Computed values

[r2SCAN] orthorhombic Ni2TaSi [Imm2]: density = 10.83 g/cm³, energy above competing phases = 66 meV/atom, cohesive energy = 6.05 eV/atom, states at Fermi level = 0.54 per eV per atom
[r2SCAN+rVV10] triclinic Y2SbO5 [P1]: density = 5.78 g/cm³, energy above competing phases = 70 meV/atom, cohesive energy = 6.29 eV/atom
[r2SCAN] orthorhombic ScSi3N5 [Pbca]: density = 3.32 g/cm³, energy above competing phases = 51 meV/atom, cohesive energy = 6.10 eV/atom
[r2SCAN+rVV10] CuTaWO7 [P-1]: density = 8.16 g/cm³, energy above competing phases = 61 meV/atom, cohesive energy = 6.22 eV/atom
[r2SCAN] Cr6Ru [R-3]: density = 7.45 g/cm³, energy above competing phases = 67 meV/atom, cohesive energy = 3.82 eV/atom, states at Fermi level = 0.33 per eV per atom
[r2SCAN+rVV10] monoclinic Fe2SiO3Se [P2_1/c]: density = 4.21 g/cm³, energy above competing phases = 96 meV/atom, cohesive energy = 5.44 eV/atom
[r2SCAN+rVV10] PdScAlTe5 [P-3m1]: density = 5.96 g/cm³, energy above competing phases = 16 meV/atom, cohesive energy = 3.85 eV/atom, states at Fermi level = 0.18 per eV per atom
[r2SCAN+rVV10] tetragonal CdGa2SnSb4 [I-4]: density = 5.69 g/cm³, energy above competing phases = 12 meV/atom, cohesive energy = 2.87 eV/atom, states at Fermi level = 0.01 per eV per atom